* amorphous In-Ga-Zn oxide (In:Ga:Zn = 3:1:1), O atom (bonded to 3 In and 1 Ga; 3.37 Å from the defect) at interstitial H (charge -1; as H on metal; nearest metals In at 2.0 Å, In at 2.0 Å, In at 2.8 Å, In at 2.9 Å and In at 3.0 Å): LAK on r2SCAN geometries (remark: such values missed their lab check; a learned potential made the glass; usually not the lowest form at this charge; includes a lasting rearrangement of the glass) ¹⁷O quadrupole coupling C_Q (eQV_zz/h) 2.31 MHz